Relaxed structures from a DFT study of interstitial H near the interface of ZrO2/SiO2 on Si(001)

They can include metastable forms and reference structures, such as a clean host or a free molecule. Learned potentials proposed many of the starting structures, and made any amorphous part.

A periodic cell (H9O260Si244Zr66, net moment 1 μB), relaxed in HSE06:
579
Lattice="10.8885 10.8885 0 -10.8885 10.8885 0 1.0815 -0.3679 38.1182" pbc="T T T"
O -2.565 8.123 0.227
O -8.059 13.619 0.17
O 2.873 13.611 0.168
O -2.572 19.004 0.23
Si -1.428 9.281 0.277
Si -6.878 14.736 0.304
Si 4.047 14.736 0.3
Si -1.423 20.149 0.286
Si 1.582 1.72 0.433
Si 2 7.06 0.39
Si 1.616 12.612 0.437
Si 2.01 17.933 0.393
Si -3.682 6.982 0.513
Si -6.787 9.39 0.452
Si 4.11 9.386 0.454
Si -3.47 12.74 0.54
Si -3.69 17.865 0.517
Si -1.711 3.575 0.641
Si 7.512 12.681 0.595
Si -1.656 14.493 0.691
Si 0.24 8.159 1.565
Si -8.069 10.94 1.647
Si 2.838 10.941 1.649
Si 0.245 19.026 1.568
Si 3.014 5.464 1.732
Si -2.403 10.947 1.697
Si 8.484 10.901 1.736
Si -5.268 13.667 1.696
Si 5.68 13.666 1.682
Si 3.044 16.348 1.735
Si -2.578 5.391 1.82
Si -5.247 8.203 1.768
Si 5.634 8.188 1.776
Si -2.585 16.289 1.832
Si 0.097 2.756 1.877
Si 0.161 13.641 1.911
Si -1.101 6.8 3.014
Si -9.365 9.527 3.022
Si 1.53 9.535 3.02
Si -3.843 9.597 3.049
Si -6.637 12.257 3.022
Si 4.28 12.267 3.005
Si -1.095 17.678 3.028
Si 1.555 4.157 3.087
Si -6.537 6.806 3.146
Si 4.335 6.795 3.146
Si 7.037 9.567 3.071
Si 1.599 15.051 3.111
Si -1.108 1.289 3.216
Si -3.96 4.11 3.179
Si -1.103 12.184 3.203
Si -3.964 14.979 3.165
Si -7.974 8.188 4.407
Si -2.482 8.178 4.383
Si 2.911 8.189 4.407
Si -5.255 10.913 4.407
Si 5.635 10.913 4.409
Si -7.972 13.63 4.409
Si 2.95 13.626 4.418
Si -2.481 19.05 4.397
Si -2.54 2.708 4.459
Si 0.21 5.49 4.459
Si -10.635 10.832 4.519
Si 0.254 10.837 4.512
Si -2.537 13.595 4.452
Si -5.246 16.348 4.548
Si 0.223 16.371 4.467
Si -5.241 5.469 4.558
Si -1.157 4.093 5.794
Si 4.253 4.08 5.824
Si -3.828 6.843 5.82
Si 1.567 6.844 5.801
Si -6.6 9.541 5.783
Si -1.15 9.499 5.816
Si 4.286 9.541 5.782
Si -9.289 12.258 5.814
Si -3.904 12.253 5.8
Si 1.606 12.259 5.808
Si 6.984 12.252 5.805
Si -1.154 14.976 5.793
Si 4.266 14.972 5.838
Si -3.834 17.717 5.822
Si 1.572 17.733 5.806
Si -1.152 20.383 5.822
Si -2.525 10.886 7.136
Si 8.364 10.885 7.139
Si 0.209 2.729 7.157
Si -2.496 5.453 7.184
Si 2.911 5.472 7.157
Si -5.226 8.19 7.161
Si 0.207 8.158 7.188
Si 5.661 8.188 7.158
Si -7.936 10.906 7.182
Si 2.952 10.905 7.182
Si -5.25 13.617 7.162
Si 0.214 13.615 7.154
Si 5.646 13.617 7.172
Si -2.495 16.335 7.184
Si 2.913 16.36 7.162
Si 0.209 19.046 7.191
Si -1.174 1.362 8.502
Si -3.883 4.085 8.525
Si 1.561 4.115 8.513
Si -6.592 6.81 8.517
Si 4.294 6.809 8.514
Si -9.315 9.53 8.523
Si -3.861 9.547 8.525
Si 1.572 9.529 8.522
Si 7.026 9.544 8.524
Si -1.172 12.25 8.498
Si -6.574 12.267 8.547
Si 4.313 12.266 8.549
Si -3.888 14.97 8.521
Si 1.561 15.003 8.514
Si -1.144 6.807 8.56
Si -1.145 17.694 8.56
Si 2.952 2.784 9.862
Si -5.24 5.446 9.889
Si 0.211 5.442 9.911
Si 5.648 5.446 9.885
Si -7.935 8.181 9.885
Si -2.523 8.177 9.903
Si 2.952 8.181 9.884
Si 8.366 8.176 9.903
Si -5.194 10.912 9.895
Si 0.168 10.868 9.853
Si 5.693 10.91 9.895
Si 11.058 10.869 9.854
Si -2.54 13.596 9.88
Si 8.35 13.598 9.884
Si 2.952 13.672 9.863
Si 0.21 16.329 9.911
Si 1.561 1.38 11.099
Si 1.56 12.268 11.099
Si -1.201 4.086 11.226
Si -3.901 6.816 11.247
Si 1.586 6.821 11.244
Si 6.987 6.815 11.246
Si -6.532 9.534 11.227
Si 4.355 9.533 11.226
Si -1.203 14.973 11.224
Si 1.585 17.709 11.244
Si 4.315 4.106 11.296
Si -1.183 9.539 11.29
Si 9.705 9.539 11.289
Si -3.862 12.247 11.313
Si 7.025 12.247 11.314
Si 4.315 14.994 11.298
Si -7.921 10.975 12.428
Si 2.967 10.974 12.428
Si 0.174 2.655 12.463
Si 0.173 13.542 12.462
Si -2.551 5.464 12.603
Si 2.965 5.517 12.635
Si 0.218 8.173 12.604
Si -2.552 16.352 12.602
Si 2.965 16.405 12.635
Si 0.218 19.062 12.603
Si -5.206 8.179 12.664
Si 5.682 8.178 12.663
Si -2.558 10.85 12.725
Si 8.33 10.85 12.724
Si -5.213 13.62 12.686
Si 5.675 13.619 12.686
Si 1.531 4.045 13.738
Si 1.53 14.932 13.737
Si -9.222 9.605 13.768
Si 1.667 9.605 13.769
Si -1.16 6.819 13.959
Si -6.613 12.205 13.956
Si -1.106 12.212 13.957
Si 4.275 12.205 13.956
Si 9.783 12.212 13.956
Si -1.16 17.707 13.957
Si -6.636 6.921 14.082
Si 4.253 6.921 14.082
Si -3.878 15.012 14.055
Si 7.011 15.012 14.055
Si -3.883 9.479 14.18
Si 7.005 9.478 14.179
Si 2.62 2.522 15.101
Si 0.042 5.18 15.094
Si 2.619 13.41 15.101
Si 0.041 16.069 15.093
Si 0.561 0.185 15.188
Si -2.167 2.967 15.222
Si -7.611 8.78 15.244
Si 3.278 8.78 15.244
Si 0.56 11.074 15.188
Si -2.168 13.856 15.222
Si -5.792 10.404 15.255
Si 5.097 10.404 15.254
Si -5.034 5.767 15.352
Si 5.855 5.767 15.353
Si -2.645 7.847 15.502
Si 8.243 7.846 15.501
O 1.561 1.396 15.627
O 1.56 12.284 15.627
O -1.052 4.085 15.693
O -1.053 14.974 15.693
O -3.825 6.767 15.798
O 7.063 6.767 15.797
H 0.822 5.803 16.184
H 0.822 16.692 16.183
O 3.038 3.326 16.448
O 3.038 14.215 16.447
O 0.32 10.254 16.59
O -2.719 13.095 16.559
O 8.17 13.095 16.559
O 0.32 21.142 16.589
O 2.497 8.665 16.714
H -5.513 10.831 16.656
H 5.376 10.831 16.655
O 2.497 19.553 16.714
O 5.135 5.401 16.767
O 5.134 16.29 16.767
O -1.978 8.101 16.99
O -1.978 18.989 16.99
Si 1.293 9.374 17.563
Si 1.293 20.263 17.563
Si 2.58 3.396 17.996
O -0.847 5.94 18.044
Si 2.58 14.284 17.996
O -4.415 14.436 17.963
O 6.474 14.436 17.962
O -0.846 16.828 18.044
O 1.067 4.01 18.125
Si -3.022 13.619 18.059
Si 7.867 13.62 18.058
O 1.067 14.898 18.125
Si 5.316 4.651 18.176
Si -1.096 7.528 18.238
Si 5.316 15.539 18.176
Si -1.096 18.417 18.238
O 0.342 8.265 18.253
O 0.342 19.154 18.252
O -1.663 3.503 18.53
O -1.664 14.392 18.53
O -8.246 12.807 18.62
O 2.643 12.807 18.619
O 3.824 4.214 18.668
Si -0.388 4.519 18.692
O -8.916 10.275 18.721
O 1.972 10.275 18.722
O 3.824 15.102 18.667
Si -0.388 15.408 18.692
O -3.397 12.408 19.034
O 7.49 12.409 19.034
O -4.957 5.573 19.356
O 5.932 5.574 19.357
Si -8.835 11.655 19.567
Si 2.054 11.655 19.567
O -1.859 7.776 19.676
O -1.859 18.665 19.675
O 0.549 1.247 19.957
O 6.642 10.117 20.05
O 0.55 12.136 19.957
O -4.246 10.117 20.05
O -0.18 4.748 20.269
Si -3.359 11.463 20.329
Si 7.529 11.463 20.329
O -0.18 15.637 20.269
O -1.775 11.146 20.545
O 9.113 11.146 20.545
Si -4.52 5.209 20.875
O -7.958 11.486 20.909
O 2.93 11.487 20.91
Si -4.52 16.098 20.875
Si -0.502 1.03 21.139
Si -0.502 11.919 21.139
O -3.074 4.565 21.156
O -3.073 15.453 21.156
Si -1.691 8.011 21.277
Si -1.691 18.899 21.277
Zr -4.916 8.827 21.369
Zr 5.973 8.827 21.368
O -5.61 15.063 21.516
O 5.278 15.063 21.516
O -4.539 6.676 21.579
O 6.35 6.676 21.58
O -0.519 8.962 21.669
O -3.831 12.129 21.715
O 7.057 12.129 21.715
O -0.519 19.851 21.669
O 3.252 5.776 21.765
O 3.252 16.665 21.765
Zr -1.175 4.478 21.887
Zr -1.175 15.366 21.888
O -0.859 2.419 21.959
O -6.755 8.249 21.974
O 4.134 8.249 21.974
O -0.859 13.308 21.959
O -1.571 6.604 22.129
O -3.04 8.588 22.079
O 7.848 8.588 22.078
O -1.571 17.492 22.129
O 2.852 3.168 22.239
O 2.851 14.057 22.24
Si 3.892 4.384 22.283
O 1.545 7.696 22.259
Si 3.892 15.273 22.283
O 1.544 18.584 22.259
O 0.161 0.292 22.424
O 0.162 11.181 22.424
Si 3.014 7.199 22.478
Si 3.014 18.087 22.478
O -5.509 10.295 22.663
O 5.381 10.294 22.663
Zr -7.753 11.935 22.827
Zr 3.135 11.935 22.827
O 0.389 4.81 23.234
Zr 0.688 9.239 23.215
O 0.389 15.699 23.235
Zr 0.688 20.127 23.215
Zr -3.315 6.65 23.404
O -8.305 9.976 23.37
O 2.584 9.976 23.37
Zr -3.314 17.539 23.405
Zr -4.312 11.766 23.613
Zr 6.576 11.765 23.613
O -6.015 12.836 23.675
O 4.873 12.836 23.675
O 1.603 1.83 23.819
O 1.602 12.719 23.82
O 3.855 4.606 23.936
O -4.424 5.037 23.941
O 3.854 15.494 23.936
O -4.423 15.925 23.942
O -2.039 4.892 24.019
O -2.038 15.78 24.02
Zr -0.457 1.556 24.052
O 3.343 7.22 24.143
O -5.009 7.631 24.145
O 5.88 7.63 24.145
Zr -0.457 12.445 24.053
O -2.478 12.903 24.097
O 8.41 12.903 24.097
O 3.342 18.109 24.144
Zr -6.455 9.22 24.235
Zr 4.434 9.219 24.234
Zr 1.849 3.842 24.253
Zr 1.849 14.731 24.254
Zr -0.469 6.041 24.826
O 0.569 7.848 24.78
O -0.251 10.637 24.849
O 10.638 10.636 24.849
Zr -0.47 16.929 24.828
O 0.569 18.737 24.781
O -2.171 7.458 24.872
O -2.171 18.346 24.874
O -4.657 10.175 24.986
O 6.231 10.175 24.986
Zr 5.03 5.947 25.103
Zr -3.38 14.526 25.143
Zr 7.508 14.526 25.142
Zr 5.03 16.835 25.103
O -7.176 11.211 25.197
O 3.713 11.212 25.197
O 0.112 3.083 25.356
O 0.112 13.971 25.357
O 1.374 5.494 25.554
O -4.315 12.59 25.625
O 6.574 12.59 25.625
O 1.373 16.382 25.556
Zr -6.356 13.093 25.824
Zr 4.533 13.093 25.825
O 2.711 3.032 25.993
O 2.711 13.92 25.994
Zr 2.137 7.323 26.137
O -7.182 8.772 26.14
O 3.707 8.772 26.139
O -5.301 14.915 26.057
O 5.588 14.915 26.056
Zr 2.137 18.212 26.137
O -4.191 6.284 26.454
O 6.698 6.285 26.455
O 3.75 6.037 26.637
O -2.285 9.777 26.632
O 8.604 9.776 26.632
O 3.749 16.925 26.637
O -1.108 6.014 26.704
O -1.109 16.903 26.707
Zr -2.587 7.593 26.884
Zr 8.302 7.594 26.886
Zr -0.367 10.433 26.916
Zr 10.522 10.433 26.916
Zr -4.079 10.665 26.866
Zr 6.81 10.665 26.866
O 1.475 0.793 27.004
O -2.899 3.759 27.041
O 1.284 9.138 27.01
Zr -7.858 10.473 27.038
Zr 3.03 10.473 27.038
O 1.475 11.682 27.004
O -2.899 14.649 27.042
O 1.284 20.027 27.012
O -0.952 1.473 27.168
O -0.952 12.361 27.169
Zr 0.94 2.736 27.26
Zr 0.939 13.624 27.261
O -6.175 11.792 27.466
O 4.714 11.79 27.466
O -4.397 8.846 27.695
O 6.494 8.847 27.699
Zr -4.386 4.92 28.02
Zr -4.386 15.811 28.021
O -0.909 7.953 28.134
O -0.909 18.84 28.137
O 1.893 6.878 28.189
O 1.893 17.766 28.19
O -0.496 3.936 28.328
O -3.624 12.038 28.304
O 7.265 12.037 28.305
O -0.497 14.824 28.33
O 2.253 3.768 28.452
Zr -1.998 13.387 28.544
Zr 8.892 13.388 28.544
O 2.253 14.655 28.453
Zr 3.36 5.477 28.639
O -5.972 14.568 28.6
O 4.916 14.565 28.599
Zr 3.358 16.363 28.638
O -2.856 6.188 28.671
O -2.858 17.08 28.676
Zr -0.925 5.885 28.877
Zr -0.926 16.774 28.88
O -5.684 6.401 28.983
O 5.206 6.404 28.986
O -8.089 9.689 29.021
O 2.801 9.689 29.019
O -0.264 10.345 29.016
O 10.625 10.345 29.016
Zr 0.836 8.528 29.126
Zr 0.834 19.415 29.128
Zr -5.284 12.775 29.35
Zr 5.605 12.774 29.351
O 0.888 1.889 29.531
Zr -5.111 8.335 29.538
Zr 5.783 8.339 29.544
O 0.889 12.776 29.533
O -3.587 14.355 29.562
O 7.302 14.355 29.561
O -5.48 10.502 29.807
O 5.408 10.503 29.811
O -7.161 12.406 30.036
O 3.727 12.405 30.038
O 0.16 6.968 30.258
O 0.159 17.853 30.261
Zr 2.342 2.971 30.36
O -1.648 12.746 30.432
O 9.24 12.747 30.433
Zr 2.342 13.858 30.361
O 2.871 5.11 30.52
O -3.505 8.211 30.539
O 2.87 15.998 30.52
O 7.386 8.232 30.553
Zr -7.276 10.369 30.678
Zr 3.61 10.368 30.678
Zr -0.003 11.379 30.751
Zr 10.885 11.379 30.751
O -1.331 4.636 30.935
O -1.332 15.521 30.943
O 0.93 9.374 31.04
O 0.922 20.26 31.042
O -6.446 8.496 31.072
O 4.443 8.496 31.072
O -5.037 13.384 31.419
O 5.854 13.385 31.419
Zr -2.967 14.139 31.569
Zr 7.924 14.139 31.57
O 1.948 0.874 31.774
O 1.949 11.764 31.78
O 1.071 3.692 31.856
O 1.071 14.579 31.859
Si -3.175 8.422 32.105
Si 7.715 8.425 32.122
O 3.528 3.405 32.224
Si -0.297 4.504 32.155
O 3.53 14.295 32.223
Si -0.297 15.388 32.163
O -3.805 4.94 32.27
Zr 0.28 7.897 32.32
O -3.808 15.826 32.271
Zr 0.278 18.782 32.324
O 2.429 7.223 32.434
O -1.708 7.881 32.368
O 2.428 18.11 32.434
O -1.709 18.764 32.377
O -3.431 9.97 32.465
O 7.462 9.967 32.509
O -1.011 10.979 32.452
O 9.88 10.981 32.455
Zr 2.531 5.194 32.642
Zr 2.53 16.081 32.642
Si -6.055 13.492 32.689
Si 4.837 13.494 32.689
O 0.355 5.836 32.779
O -3.057 12.609 32.81
O 7.833 12.611 32.814
O 0.354 16.721 32.785
O -4.355 7.601 32.942
O 6.531 7.597 32.948
O -7.69 9.852 32.874
O 3.203 9.854 32.875
Si -2.483 11.138 33.095
Si 8.415 11.145 33.112
O -6.64 12.017 33.059
O 4.252 12.021 33.063
O 4.753 5.961 33.158
Zr -6.811 7.975 33.154
Zr 4.078 7.975 33.154
Si -8.15 11.377 33.161
Si 2.743 11.379 33.165
O 4.756 16.853 33.156
O -1.087 3.61 33.288
Si -4.488 5.955 33.288
Si 6.397 5.95 33.291
O -1.085 14.492 33.296
O -5.457 14.187 34.038
O 5.435 14.195 34.035
O 0.3 8.722 34.123
O 0.298 19.598 34.132
O 1.92 0.792 34.484
O 1.931 11.68 34.494
O 2.436 5.231 34.601
O 2.443 16.115 34.6
O -3.681 5.847 34.7
O -2.648 10.932 34.712
O 8.275 10.969 34.735
O -3.686 16.725 34.704
Si -0.883 3.446 34.94
Si -0.885 14.309 34.945
O 3.42 7.634 35.006
O 3.422 18.519 35.007
O 0.636 2.887 35.296
O 0.642 13.771 35.305
O -1.622 7.465 35.441
O -2.052 13.333 35.446
O -1.615 18.326 35.446
O 3.494 2.515 35.53
O -1.246 4.912 35.506
O 3.5 13.415 35.533
O 8.814 13.397 35.456
O -1.269 15.763 35.529
Si 1.963 1.94 35.638
Si 2.446 6.475 35.631
Si -0.133 8.144 35.558
Si 1.973 12.831 35.645
Si -5.771 13.668 35.566
Si 5.123 13.677 35.564
Si 2.454 17.356 35.634
Si -0.131 19.016 35.566
Si -2.394 6.062 35.677
Si -3.066 12.098 35.747
O -4.671 12.456 35.71
O 6.219 12.463 35.706
Si -2.401 16.931 35.685
Si 7.83 12.139 35.755
O 0.943 6.998 35.92
O 0.949 17.874 35.928
O -0.082 9.222 36.8
O -5.458 14.665 36.821
O 5.448 14.676 36.815
O -0.083 20.095 36.809
O 1.873 1.234 37.095
O 2.871 5.912 37.095
O 1.892 12.132 37.106
O 2.883 16.79 37.096
O -3.023 6.01 37.172
O -2.739 11.6 37.245
O -3.037 16.897 37.178
O 8.161 11.684 37.258
H -0.146 3.625 37.43
H -5.066 9.598 37.358
H 5.842 9.592 37.364
H -0.128 14.466 37.447
H -2.32 13.888 38.031
O -6.789 7.891 38.098
O 4.103 7.895 38.093
